Calculated properties

monoclinic LiSr$_{2}$SiO$_{4}$F in P2$_{1}$/m, point defect Zn$_\text{Li}$, 1 in 4
functional: DFT (PBEsol)
net spin magnetisation per cell: 1 μ_B
largest local magnetic moment (spin contribution): 0.143 μ_B

LaScNiS3 in P21/m, neutral Ni vacancy, 24-atom cell
functional: r2SCAN meta-GGA
remark: doubtful
net spin magnetisation per cell: 0.360 μ_B
largest local magnetic moment (spin contribution): 0.148 μ_B

triclinic K$_{2}$PbO$_{2}$ in P$\bar{1}$, point defect F$_\text{O}$ (site 1 of 4), 1 in 16
functional: r²SCAN+rVV10
net spin magnetisation per cell: 1 μ_B

tetragonal Li$_{2}$AlBS$_{4}$ in I$\bar{4}$, point defect Si$_\text{B}$, 1 in 8
functional: SCAN+rVV10
remark: doubtful: the moment doesn't fit the electron count, so bands are partly filled on this k-mesh
net spin magnetisation per cell: 0.749 μ_B
largest local magnetic moment (spin contribution): 0.153 μ_B

tetragonal Fr$_{3}$LuF$_{6}$ in I4/m, point defect v$_\text{F}$ (q = 0) (6-fold site), 30-atom cell
functional: r²SCAN+D3(BJ)
remark: doubtful
net spin magnetisation per cell: 0.111 μ_B
largest local magnetic moment (spin contribution): 0.004 μ_B

trigonal Sr$_{3}$VSi$_{2}$O$_{8}$ in P$\bar{3}$m1, point defect Va$_\text{Si}$ (q = 0), 42-atom cell
functional: r2SCAN meta-GGA
net spin magnetisation per cell: 5 μ_B
largest local magnetic moment (spin contribution): 1.275 μ_B

tetragonal PbTiO$_{3}$ in P4mm, point defect Ge$_\text{O}$ (1-fold site), 1 in 18
functional: DFT (PBEsol)
net spin magnetisation per cell: 2 μ_B
largest local magnetic moment (spin contribution): 0.440 μ_B

cubic Mg$_{6}$TiO$_{8}$ in Fm$\bar{3}$m, point defect Na$_\text{Mg}$, 1 in 24
functional: MS-B86bl
net spin magnetisation per cell: 0.998 μ_B
largest local magnetic moment (spin contribution): 0.072 μ_B